Computed values

* Mg$_3$SSe$_2$ (Cmc2$_1$, #36): HSE theoretical least direct gap 3.85 eV, theoretical band gap with spin-orbit coupling 3.77 eV, density 2.90 g/cm³, energy above competing phases 7 meV/atom
* CrLi$_3$O$_6$V$_2$ (C2/m, #12): r²SCAN+U energy of formation -2.46 eV/atom
* CdLaRbTe$_3$ (Cmcm, #63): HSE theoretical band gap 2.38 eV
* AuSiY (P6$_3$mc, #186): GGA-PBEsol bulk modulus 99 GPa
* As$_4$Ga$_2$Sr$_3$ (C2/c, #15): r²SCANh static permittivity 16.7
* Ge$_2$NbNi (P4/nmm, #129), (111) face: r²SCAN work function 4.57 eV
* Zr3GaN (Cmcm), (011) surface: r²SCAN work function 3.60 eV
* AlVO3 (R-3): r²SCAN+U, with HSE06's ε∞ highest vibration at Γ, with the longitudinal shift 825 cm⁻¹, largest principal refractive index 2.11
* LiScO$_2$ (lithium scandate) (I4$_1$/amd, #141): r²SCAN lattice thermal conductivity in its best direction at 300 K by the Boltzmann equation in r2SCAN 5.91 W/(m K)
* AuGd (Cmcm, #63), (101) face: r²SCAN surface energy 1.02 J/m2
* Sc3SiC (P4/mbm): r²SCAN, with independent particles film's extinction coefficient k at 365 nm 2.62, film's refractive index n at 365 nm 3.19
* CsO$_3$Sb (Fd$\bar{3}$m, #227): r²SCAN+rVV10 density 6.38 g/cm³, energy above competing phases 100 meV/atom, cohesive energy 4.09 eV/atom
* L21 AlHfNi$_2$: r²SCAN volume 13.7 Å³/atom
* AsSb$_3$Sn$_2$Zn$_2$ (C2, #5): r²SCAN+rVV10, harmonic root-mean-square displacement of Sb along one axis at 298 K by r2SCAN with dispersion forces 0.111 Å
* Be4Te3Se (P-4m2), temperature: 300, mass of: Se, mass: 127.6: Boltzmann equation in r²SCAN+rVV10, with Se's mass set to 127.6 mean lattice thermal conductivity at 300 K by the Boltzmann equation in r2SCAN, with one element's mass changed 47.52 W/(m K), lattice thermal conductivity in its best direction at 300 K by the Boltzmann equation in r2SCAN, with one element's mass changed 50.92 W/(m K), lattice thermal conductivity in its worst direction at 300 K by the Boltzmann equation in r2SCAN, with one element's mass changed 40.71 W/(m K), ratio of the best direction's lattice thermal conductivity to the worst's at 300 K by the Boltzmann equation in r2SCAN, with one element's mass changed 1.25, mean lattice thermal conductivity with one isotope of each element at 300 K by the Boltzmann equation in r2SCAN, with one element's mass changed 66.47 W/(m K), mean width of the phonons, as a share of their frequency, at 300 K by the Boltzmann equation in r2SCAN, with one element's mass changed 0.40 %
* Mo$_2$O$_6$Ta (P4$_2$/mnm, #136): HSE theoretical least direct gap 1.25 eV, theoretical band gap with spin-orbit coupling 1.05 eV, density 7.45 g/cm³, energy above competing phases 16 meV/atom
* B$_3$Y$_2$ (Cmcm, #63): r²SCAN net moment 0.00 μB/atom
* CoScSi (Pnma, #62): r²SCAN bulk modulus 127 GPa
* Y5Te7 (C2/m): r²SCAN+rVV10 theoretical band gap 0.00 eV
* Hf6CN2 (P-31m): r²SCAN width of the hyperbolic range of photon energy 0.00 eV, chroma C* 9, lightness L* 71, redness a* -4, yellowness b* 8, least plasma energy over polarisations 2.58 eV
* Mn$_3$O$_6$Pa (P1, #1): r²SCAN (remark: the magnetic order is undecided) net moment 0.60 μB/atom
* Nb$_2$Se (C2/m, #12): r²SCAN ratio of the second-greatest to the greatest of the three principal plasma energies 0.89, share of sunlight that a flat surface absorbs 43 %, transmittance of daylight through a film 200 nm thick 0.00 %, plasmonic quality −ε1/ε2 at 555 nm 0.00, reflectance at 555 nm 53 %, contrast of the reflectance between polarisations at 555 nm 4 points
* TeV$_3$ (Pm$\bar{3}$n, #223): r²SCAN net moment 0.00 μB/atom
* Ga$_5$Mn$_2$ (P4/mbm, #127): r²SCAN+DMFT at 600 K with a fixed double counting, paramagnetic, with an assumed rate for phonons resistivity at 600 K by DMFT 159 μΩ cm, Seebeck coefficient at 600 K by DMFT -3 μV/K
* Y2Fe3Al (R-3m): r²SCAN ratio of the second-greatest to the greatest of the three principal plasma energies 0.83, share of sunlight that a flat surface absorbs 42 %, transmittance of daylight through a film 10 nm thick 21 %, plasmonic quality −ε1/ε2 at 633 nm 0.05, reflectance at 633 nm 55 %, contrast of the reflectance between polarisations at 633 nm 6 points
* CsCl-type AgZn, (210) face: r²SCAN work function 4.39 eV
* H$_2$Sm$_2$Tl (I4/mmm, #139): r²SCAN energy of formation -0.70 eV/atom
* HfSe$_5$ (Cmcm, #63): r²SCAN+rVV10 transmittance of daylight through a film 10 nm thick 39 %, plasmonic quality −ε1/ε2 at 633 nm 0.00, reflectance at 633 nm 47 %, contrast of the reflectance between polarisations at 633 nm 36 points
* Mg2Ag6Sb (P42/mnm), element: Sb: r²SCAN range of the isomer shifts of ¹²¹Sb's sites 0.00 mm/s, quadrupole coupling of ¹²¹Sb 8.36 mm/s
* CrSi$_3$V$_{12}$ (Pmmm, #47), (122) face: r²SCAN surface energy 2.58 J/m2
* NbO$_6$TiY (P2$_1$/c, #14): r²SCAN with the gap of HSE06, with independent particles highest principal long-wave refractive index 2.22, energy of the single oscillator that stands for its dispersion 8.4 eV
* Ca$_2$OSb$_2$Sr$_2$ (I4/mmm, #139): AMSET without the carriers' screening of phonons (r²SCAN's bands fitted to HSE06's, with spin-orbit coupling) share of polar phonons in the pure crystal's scattering of holes at 600 K 98 %, ratio of the best axis's peak power factor with holes at 600 K by AMSET to the worst axis's at that doping 2.8, peak power factor with holes at 600 K by AMSET along the best axis 7.9 μW/(cm K²), conductivity with 10¹⁹ holes per cm³ at 600 K by AMSET 26 S/cm, mobility with 10¹⁹ holes per cm³ at 600 K by AMSET 16 cm²/(V s)